1. Si-doped, O-deficient polar orthorhombic Pca2_1 ZrO2 with Si on 6.25% of cation sites and uncompensated vacancies on 3.12% of O sites, zero external stress, single Zr30Si2O62 SQS cell, concerted ferroelectric switching via tetragonal geometry: HSE06 on r²SCAN+rVV10 geometries (remark: not checked against measurements; the reversed state isn't stable) barrier to reach the tetragonal phase 12.2 meV per formula unit
2. polar orthorhombic (Pca21) ZrO2 with Sr on 6.25% of the cation sites and compensating vacancies on 3.12% of the O sites, with the dopants filling adjacent cation planes in turn, normal to the polar phase's b axis, stress-free Zr30Sr2O62 supercell, uniform ferroelectric switching through the tetragonal phase: HSE06 on r²SCAN+rVV10 geometries (remark: not checked against measurements; the tetragonal structure is distorted; the reversed state isn't stable) barrier to reach the tetragonal phase 34.9 meV per formula unit
3. Sm-substituted polar orthorhombic ZrO2 with Sm on 12.5% of cation sites and 3.12% of the O sites vacant to compensate it, zero external stress, single Zr28Sm4O62 SQS cell, concerted ferroelectric switching via tetragonal geometry: HSE06 on r²SCAN+rVV10 geometries (remark: not checked against measurements; a more distorted form of the stress-free polar phase is lower; the tetragonal structure is distorted; the reversed state isn't stable) barrier to reach the tetragonal phase 7.7 meV per formula unit
4. polar orthorhombic (Pca21) Hf0.5Zr0.5O2 with N on 9.38% of the anion sites and compensating vacancies on 4.69% of the O sites, stress-free, one quasi-random Hf16Zr16O55N6 cell, uniform polarization reversal through the tetragonal structure: HSE06 on r²SCAN+rVV10 geometries (remark: not checked against measurements; a more distorted form of the stress-free polar phase is lower; the tetragonal structure is distorted; the reversed state isn't stable) barrier to reach the tetragonal phase 22.3 meV per formula unit
5. Al,Ce-codoped polar orthorhombic (Pca2_1) HfO2 with Al on 12.5% and Ce on 6.25% of the cation sites and compensating vacancies on 3.12% of the O sites, zero external stress, single Hf26Al4Ce2O62 SQS cell, concerted ferroelectric switching via tetragonal geometry: HSE06 on r²SCAN+rVV10 geometries (remark: not checked against measurements; the tetragonal structure is distorted; the reversed state isn't stable) barrier to reach the tetragonal phase 12.8 meV per formula unit
6. cation-codoped polar orthorhombic ZrO2 containing Al (9.38% of cation sites) and V (9.38% of cation sites), zero external stress, single Zr26Al3V3O64 SQS cell, concerted ferroelectric switching via tetragonal geometry: r²SCAN+rVV10 (remark: not checked against measurements; the polar phase is strongly distorted; the tetragonal structure is distorted; the reversed state isn't stable) barrier to reach the tetragonal phase 4.6 meV per formula unit
7. polar orthorhombic (Pca21) ZrO2 with Ba on 3.12% of the cation sites and compensating vacancies on 1.56% of the O sites, (111) film at +1% biaxial strain, one quasi-random Zr31BaO63 cell, uniform polarization reversal through the tetragonal structure: r²SCAN+rVV10 (remark: not checked against measurements; the reversed state isn't stable) barrier to reach the tetragonal phase 31.8 meV per formula unit
8. Y-substituted polar orthorhombic Hf0.5Zr0.5O2 with Y on 12.5% of cation sites and 3.12% of the O sites vacant to compensate it, zero external stress, single Hf14Zr14Y4O62 SQS cell, concerted ferroelectric switching via tetragonal geometry: r²SCAN+rVV10 (remark: not checked against measurements; the reversed state isn't stable) barrier to reach the tetragonal phase 18.8 meV per formula unit
9. Al,Ga-codoped polar orthorhombic (Pca2_1) ZrO2 with Al on 6.25% and Ga on 6.25% of the cation sites and compensating vacancies on 3.12% of the O sites, zero external stress, single Zr28Al2Ga2O62 SQS cell, concerted ferroelectric switching via tetragonal geometry: HSE06 on r²SCAN+rVV10 geometries (remark: not checked against measurements; the polar phase is strongly distorted; the tetragonal structure is distorted; the reversed state isn't stable) barrier to reach the tetragonal phase 5.9 meV per formula unit
10. Ba-substituted polar orthorhombic Hf0.5Zr0.5O2 with Ba on 6.25% of cation sites and 3.12% of the O sites vacant to compensate it, zero external stress, single Hf15Zr15Ba2O62 SQS cell, concerted ferroelectric switching via tetragonal geometry: HSE06 on r²SCAN+rVV10 geometries (remark: not checked against measurements; the tetragonal structure is distorted; the reversed state isn't stable) barrier to reach the tetragonal phase 33.8 meV per formula unit
11. polar orthorhombic (Pca21) ZrO2 with Si on 6.25% of the cation sites, Zr30Si2O64 SQS (one configuration), (111) film strained biaxially by -2%, collective polarization reversal, o-t-o path: HSE06 on r²SCAN+rVV10 geometries (remark: not checked against measurements; the polar phase is strongly distorted; the reversed state isn't stable) barrier to reach the tetragonal phase 1.1 meV per formula unit